amorphous indium zinc oxide with an atomic In:Zn ratio of 5:1, In atom (bonded to 5 O; 3.76 Å from the defect) at interstitial H (charge -1; as a hydroxyl; nearest metals Zn at 2.5 Å, In at 2.6 Å, In at 2.6 Å, In at 2.7 Å and In at 3.1 Å) / r2SCAN (remark: such values missed their lab check, which had only other elements; a learned potential made the glass; it may ionize in a larger cell; metals trap two of the electrons, and in HSE06 such forms are almost never as stable as charge +1; includes a lasting rearrangement of the glass) / quadrupole coupling C_Q of ¹¹⁵In 219 MHz / field-gradient asymmetry η 0.59